## WSeS (P-3m1), at 300 K
r2SCAN+rVV10 results
phonon thermal conductivity along the a axis: 110 W m⁻¹ K⁻¹
b-axis lattice thermal conductivity: 110 W m⁻¹ K⁻¹
κ$_{ph}$ ∥ c: 1.1 W m⁻¹ K⁻¹

## Li$_{2}$CdSiO$_{4}$ (No. 31)
DFT-r2SCAN results
rms vibrational amplitude of Si in the a direction at 298 K: 0.067 Å
root mean square displacement (RMSD) of Si along the crystallographic b axis at 298 K: 0.074 Å
rms thermal displacement of Si atoms parallel to c at 298 K: 0.074 Å
rms vibrational amplitude of O in the a direction at 298 K: 0.085 Å
root mean square displacement (RMSD) of O along the crystallographic b axis at 298 K: 0.090 Å
rms thermal displacement of O atoms parallel to c at 298 K: 0.090 Å

## CaSnRuO$_{6}$ (No. 163)
DFT-r2SCAN results
rms thermal displacement of Ca atoms parallel to c at 298 K: 0.083 Å
root mean square atomic displacement (Ca, ⊥ c, 298 K): 0.093 Å
rms thermal displacement of Sn atoms parallel to c at 298 K: 0.097 Å
root mean square atomic displacement (Sn, ⊥ c, 298 K): 0.071 Å
rms thermal displacement of Ru atoms parallel to c at 298 K: 0.088 Å
root mean square atomic displacement (Ru, ⊥ c, 298 K): 0.067 Å

## MgPt$_{5}$P (No. 123)
DFT-r2SCAN results
first moment of the normalized magnesium partial phonon density of states: 261 cm-1
first moment of the normalized platinum partial phonon density of states: 118 cm-1
first moment of the normalized phosphorus partial phonon density of states: 292 cm-1